Q: What does PBE+rVV10L give for ordered MgS₀.₂₅Se₀.₅Te₀.₂₅ (Pm) (remark: doubtful: it includes the strain energy of another functional's geometry)?
A: The E_f is -1.17 eV per atom.

Q: What does r2SCAN give for wurtzite cadmium(II) sulfide?
A: The electron effective mass m* is 0.16 mₑ.
As measured, it has an electron mass of 0.2 m_e (0 K).